Computed values

zinc blende AlN with Sr on 12.5% of the cation sites and Zr on 12.5% of the cation sites, stress-free, one quasi-random Al36Sr6Zr6N48 cell by r2SCAN+rVV10 => effective coordination number of Al 3.9, mean bond length of Al 1.915 Å, effective coordination number of Zr 3.9, mean bond length of Zr 2.066 Å, effective coordination number of Sr 4.0, mean bond length of Sr 2.390 Å
Ca-Hf co-doped h-BN-like AlN (8.33% Ca, 8.33% Hf of cation sites), constrained to be planar, on a wurtzite-phase (0001) template at -1% epitaxial strain, single quasirandom Al40Ca4Hf4N48 supercell by r2SCAN+rVV10 => effective coordination number of Al 3.3, mean bond length of Al 1.814 Å, effective coordination number of Ca 4.4, mean bond length of Ca 2.154 Å, effective coordination number of Hf 4.2, mean bond length of Hf 2.021 Å